Simulation summary

When AlN, layered hexagonal, buckling suppressed by constraint, cation-site dopants Sr (12.5%) and Si (12.5%) (fully relaxed, single Al36Sr6Si6N48 SQS) is calculated with r2SCAN+rVV10, the mean Bader charge of Al is 2.50 e, the mean Bader charge of Si is 3.09 e, the mean Bader charge of Sr is 1.38 e and the mean Bader charge of N is -2.44 e. We ran r2SCAN+rVV10 on AlN, layered hexagonal, buckling suppressed by constraint, cation-site dopants Sr (12.5%) and Ti (12.5%) (fully relaxed, single Al36Sr6Ti6N48 SQS) and found that its mean Bader charge of Al is 2.50 e, its mean Bader charge of Ti is 2.05 e, its mean Bader charge of Sr is 1.40 e and its mean Bader charge of N is -2.31 e.